DFT results

* PbTiO4 (Pc): r²SCAN+rVV10 density 7.55 g/cm³, energy above competing phases 7 meV/atom, cohesive energy 5.43 eV/atom
* tetragonal N2 Ti1 Zn1 (No. 115), spin-restricted: r²SCAN density 4.92 g/cm³, cohesive energy 4.98 eV/atom
* monoclinic Al3 Cu1 O5 (No. 11): r²SCAN density 4.38 g/cm³, energy above competing phases 28 meV/atom, cohesive energy 6.03 eV/atom
* tetragonal Ag2 As4 Fe3 Hf1 (No. 129): r²SCAN+rVV10 density 8.89 g/cm³, energy above competing phases 104 meV/atom, cohesive energy 4.22 eV/atom, states at Fermi level 0.37 per eV per atom
* rhombohedral Co2 La2 S5 (No. 166): r²SCAN+rVV10 density 4.16 g/cm³, energy above competing phases 268 meV/atom, cohesive energy 5.12 eV/atom
* tetragonal Be3 In2 O4 (No. 134): r²SCAN density 4.86 g/cm³, energy above competing phases 289 meV/atom, cohesive energy 5.10 eV/atom, states at Fermi level 0.06 per eV per atom
* tetragonal Co2 Ga4 Mn1 (No. 123): r²SCAN density 7.85 g/cm³, energy above competing phases 31 meV/atom, cohesive energy 3.62 eV/atom, states at Fermi level 0.34 per eV per atom
* ZnGaAlO4 (C2/m): r²SCAN density 5.44 g/cm³, energy above competing phases 5 meV/atom, cohesive energy 5.20 eV/atom